Ir2MnAl (Cmcm)
functional: r2SCAN meta-GGA
density: 14.12 g/cm³
ΔE vs. competing phases: 14 meV atom⁻¹
cohesive energy of the solid: 6.02 eV atom⁻¹
electronic DOS g(E_F): 0.33 per eV per atom

Li2SrI4 (I-42m)
functional: r²SCAN+rVV10
density: 4.25 g/cm³
cohesive energy of the solid: 3.09 eV atom⁻¹

Nb4Au (Fmmm)
functional: r2SCAN meta-GGA
density: 10.63 g/cm³
cohesive energy of the solid: 5.91 eV atom⁻¹
electronic DOS g(E_F): 0.89 per eV per atom

AlWO4 (Pmmm)
functional: r2SCAN meta-GGA
density: 7.46 g/cm³
ΔE vs. competing phases: 241 meV atom⁻¹
cohesive energy of the solid: 6.29 eV atom⁻¹
electronic DOS g(E_F): 0.16 per eV per atom
experimental value: AlWO4 (C2/m): density = 7.69 g/cm³ (single crystal)

ZrCuZn (Imma)
functional: r2SCAN meta-GGA
density: 7.67 g/cm³
ΔE vs. competing phases: 33 meV atom⁻¹
cohesive energy of the solid: 3.93 eV atom⁻¹
electronic DOS g(E_F): 0.59 per eV per atom

LuZnScTe4 (Imma)
functional: r²SCAN+rVV10
density: 6.18 g/cm³
ΔE vs. competing phases: 27 meV atom⁻¹
cohesive energy of the solid: 4.12 eV atom⁻¹

Pu2Pt3Au (R-3m)
functional: DFT (PBE)
density: 17.80 g/cm³
ΔE vs. competing phases: 40 meV atom⁻¹
cohesive energy of the solid: 5.12 eV atom⁻¹
electronic DOS g(E_F): 3.09 per eV per atom

Ba3Sn5 (Cmcm)
functional: r2SCAN meta-GGA
density: 5.86 g/cm³
ΔE vs. competing phases: 11 meV atom⁻¹
cohesive energy of the solid: 3.52 eV atom⁻¹
electronic DOS g(E_F): 0.46 per eV per atom

ScPt2In (P6_3/mmc)
functional: r2SCAN meta-GGA
density: 12.22 g/cm³
ΔE vs. competing phases: 18 meV atom⁻¹
cohesive energy of the solid: 5.44 eV atom⁻¹
electronic DOS g(E_F): 0.57 per eV per atom

AgPbCl3 (R3c)
functional: r²SCAN+rVV10
density: 5.17 g/cm³
ΔE vs. competing phases: 51 meV atom⁻¹
cohesive energy of the solid: 3.14 eV atom⁻¹

RbCuF4 (Cmcm)
functional: r²SCAN+rVV10
density: 4.43 g/cm³
ΔE vs. competing phases: 30 meV atom⁻¹
cohesive energy of the solid: 3.62 eV atom⁻¹

Mn7Fe2Sb8 (Cm)
functional: r2SCAN meta-GGA
density: 7.02 g/cm³
ΔE vs. competing phases: 69 meV atom⁻¹
cohesive energy of the solid: 3.20 eV atom⁻¹
electronic DOS g(E_F): 0.49 per eV per atom

CeNiP (P6_3/mmc)
functional: r2SCAN meta-GGA
density: 7.08 g/cm³
cohesive energy of the solid: 5.28 eV atom⁻¹
electronic DOS g(E_F): 0.80 per eV per atom

NaLiBe2As2 (P4/nmm)
functional: r2SCAN meta-GGA
density: 3.46 g/cm³
ΔE vs. competing phases: 18 meV atom⁻¹
cohesive energy of the solid: 3.20 eV atom⁻¹

ScFe2 (Imma)
functional: r2SCAN meta-GGA
density: 5.57 g/cm³
ΔE vs. competing phases: 205 meV atom⁻¹
cohesive energy of the solid: 4.41 eV atom⁻¹
electronic DOS g(E_F): 0.58 per eV per atom

KBiPt2O6 (C2/m)
functional: r2SCAN meta-GGA
density: 6.97 g/cm³
ΔE vs. competing phases: 154 meV atom⁻¹
cohesive energy of the solid: 4.03 eV atom⁻¹

B2O2S (R3)
functional: DFT (PBE)
density: 1.11 g/cm³
ΔE vs. competing phases: 2 meV atom⁻¹
cohesive energy of the solid: 6.08 eV atom⁻¹

Li3Hg (Fm-3m)
functional: r2SCAN meta-GGA
density: 5.35 g/cm³
ΔE vs. competing phases: -25 meV atom⁻¹
cohesive energy of the solid: 1.58 eV atom⁻¹
electronic DOS g(E_F): 0.39 per eV per atom

SnS2O7 (Cc)
functional: DFT (PBE)
density: 2.73 g/cm³
ΔE vs. competing phases: 25 meV atom⁻¹
cohesive energy of the solid: 4.37 eV atom⁻¹

Mn2FeO6 (Pc)
functional: r²SCAN+U
density: 5.16 g/cm³

AgCrS2 (R3m)
functional: r2SCAN meta-GGA
density: 5.08 g/cm³
ΔE vs. competing phases: 13 meV atom⁻¹
cohesive energy of the solid: 3.80 eV atom⁻¹

PrSi2 (I4_1/amd)
functional: DFT (PBE)
density: 5.16 g/cm³
ΔE vs. competing phases: 8 meV atom⁻¹
electronic DOS g(E_F): 0.52 per eV per atom
experimental value: density = 5.46 g/cm³ (tetragonal, 298 K)

Y2Ir3PtGa4 (P-4m2)
functional: DFT (PBE)
density: 11.12 g/cm³
ΔE vs. competing phases: 20 meV atom⁻¹
cohesive energy of the solid: 5.40 eV atom⁻¹
electronic DOS g(E_F): 0.47 per eV per atom

ScNiAs (F-43m)
functional: r2SCAN meta-GGA
density: 6.10 g/cm³
ΔE vs. competing phases: 7 meV atom⁻¹
cohesive energy of the solid: 4.93 eV atom⁻¹

Na2Te2 (P63/mmc)
functional: r²SCAN+rVV10
density: 4.00 g/cm³
ΔE vs. competing phases: 18 meV atom⁻¹
cohesive energy of the solid: 2.65 eV atom⁻¹

Rb2K4S3 (Ama2)
functional: r2SCAN meta-GGA
density: 2.47 g/cm³
ΔE vs. competing phases: 15 meV atom⁻¹
cohesive energy of the solid: 2.77 eV atom⁻¹

Li2MnCl4 (R3m)
functional: r²SCAN+U+rVV10
density: 2.47 g/cm³
ΔE vs. competing phases: 22 meV atom⁻¹

PaSe2Cl (Pm)
functional: optB86b-vdW
density: 6.99 g/cm³
ΔE vs. competing phases: 42 meV atom⁻¹

ScCuGe (P63mc)
functional: r2SCAN meta-GGA
density: 6.16 g/cm³
ΔE vs. competing phases: -73 meV atom⁻¹
cohesive energy of the solid: 4.64 eV atom⁻¹
electronic DOS g(E_F): 0.12 per eV per atom

LiAsF6 (R-3)
functional: r2SCAN meta-GGA
density: 3.53 g/cm³
ΔE vs. competing phases: -133 meV atom⁻¹
cohesive energy of the solid: 3.80 eV atom⁻¹

TlMgCl3 (Pm-3m)
functional: r2SCAN meta-GGA
density: 4.52 g/cm³
cohesive energy of the solid: 3.32 eV atom⁻¹

U2OSe2 (Pnma)
functional: r²SCAN+rVV10
density: 9.31 g/cm³
ΔE vs. competing phases: 55 meV atom⁻¹
cohesive energy of the solid: 6.26 eV atom⁻¹
electronic DOS g(E_F): 0.05 per eV per atom